Computed values

According to r²SCAN, Nb2RuIr9 (P4/mmm, No. 123) has a lattice parameter a of 3.874 Å and a lattice parameter c of 11.66 Å.
At the r²SCAN level, a tantalum-on-vanadium substitution (next to 8 Mo and 6 V) in VMo (Pmmn, No. 59) (doped with 6.25% tantalum) shows a lattice parameter a of 3.092 Å, a cell length b of 4.374 Å, a lattice parameter c of 8.607 Å, a mean distance between the dopant and its 14 nearest neighbours of 2.872 Å and a relative change in volume per atom of 1.094 %.
At the r2SCAN+D3(BJ) level, an antimony-on-vanadium substitution in 1T-VTe2 (1 out of 9) shows a lattice parameter a of 3.804 Å, a lattice parameter c of 6.318 Å, a mean distance between the dopant and its 6 nearest neighbours of 2.910 Å and a relative change in volume per atom of 2.994 %.
At the r²SCAN level, a palladium-on-ruthenium substitution in RuAl5 (I4/mcm, No. 140) (1 out of 8) shows a lattice parameter a of 6.402 Å, a lattice parameter c of 9.703 Å, a mean distance between the dopant and its 10 nearest neighbours of 2.628 Å and a relative change in volume per atom of 0.239 %.
At the r²SCAN level, a mercury-on-gallium substitution in Y5Ir2Ga (Fmmm, No. 69) (1 out of 4) shows a lattice parameter a of 10.88 Å, a cell length b of 10.88 Å, a lattice parameter c of 13.37 Å, a mean distance between the dopant and its 10 nearest neighbours of 3.305 Å and a relative change in volume per atom of 0.667 %.
At the r²SCAN level, a ruthenium-on-iridium substitution in Ti3Ir2Si3 (Cmcm, No. 63) (1 out of 12) shows a lattice parameter a of 3.816 Å, a cell length b of 10.03 Å, a lattice parameter c of 12.39 Å, a mean distance between the dopant and its 4 nearest neighbours of 2.360 Å and a relative change in volume per atom of 0.009 %.
According to r²SCAN, Ga3Al3P2As4 (Pm, No. 6) has a lattice parameter a of 5.595 Å, a cell length b of 3.963 Å, a lattice parameter c of 11.89 Å and a conventional unit-cell parameter β of 90.02 deg.
According to r²SCAN, BeSiP2 (Pmn21, No. 31) has a lattice parameter a of 3.627 Å, a cell length b of 7.230 Å, a lattice parameter c of 5.104 Å, a density of 2.458 g/cm³, an average nearest-neighbour interatomic distance of 2.178 Å and a mean interatomic distance between phosphorus and its 4 nearest neighbouring atoms of 2.218 Å.
At the r²SCAN level, TaNb5C3 (R3) shows a lattice parameter a of 5.420 Å and a lattice parameter c of 14.93 Å.
At the r²SCAN level, a zinc-on-germanium substitution (site 1 of 2) in Ni2Ge (P-62m, No. 189) (1 out of 9) shows a lattice parameter a of 6.573 Å, a lattice parameter c of 2.786 Å, a mean distance between the dopant and its 9 nearest neighbours of 2.421 Å and a relative change in volume per atom of -1.167 %.
At the r²SCAN level, a germanium-on-gallium substitution in Mo2Ga2C (P63/mmc, No. 194) (1 out of 16) shows a lattice parameter a of 3.052 Å, a lattice parameter c of 17.90 Å, a mean distance between the dopant and its 10 nearest neighbours of 2.876 Å and a relative change in volume per atom of 0.155 %.
At the r²SCAN level, Ru substituting for Fe in Zr3Fe (Cmcm) (1 in 6) shows a lattice parameter a of 3.269 Å, a cell length b of 10.94 Å, a lattice parameter c of 9.003 Å, a mean distance between the dopant and its 6 nearest neighbours of 2.656 Å and a relative change in volume per atom of 0.932 %.